{"formula": "RhPt2Cu5", "sg": "I4/mmm", "xc": "DFT-r2SCAN", "volume [Å³/atom]": 12.8}
{"formula": "Mg2Zn3Al2", "sg": "C2/m", "xc": "DFT-PBEsol", "volume [Å³/atom]": 16.7}
{"formula": "La2Au4Ag3", "sg": "Fmmm", "xc": "DFT-r2SCAN", "volume [Å³/atom]": 21.6}
{"formula": "Ir2Co2NiAl5", "sg": "P2/m", "xc": "PET-OMat-S (machine-learned potential)", "volume [Å³/atom]": 12.6}
{"formula": "VZn5Pt3", "sg": "Imm2", "xc": "MACE-MPA-0 (machine-learned potential)", "volume [Å³/atom]": 14.5}
{"formula": "Cs2Rb2KNaAs2", "sg": "P3m1", "xc": "DFT-PBEsol", "volume [Å³/atom]": 39.1}
{"formula": "CoAl5", "sg": "P-3m1", "xc": "EAM (force field)", "volume [Å³/atom]": 15.0}
{"formula": "CsVCl6", "sg": "C2/m", "xc": "MACE-MPA-0 (machine-learned potential)", "remark": "doubtful: it relaxed to a cell whose proportions differ from the given one's by over 8%", "volume [Å³/atom]": 33.6}
{"formula": "Cu2CdSiTe4", "sg": "Fmm2", "xc": "PET-OMat-S (machine-learned potential)", "volume [Å³/atom]": 28.7}
{"formula": "CdZn2S3", "sg": "Cc", "xc": "DFT-r2SCAN", "volume [Å³/atom]": 21.3}
{"formula": "FrKI2", "sg": "R-3m", "xc": "DFT-HSE06", "volume [Å³/atom]": 53.8}
{"formula": "V9Mo", "sg": "C2/m", "xc": "DFT-r2SCAN", "volume [Å³/atom]": 13.5}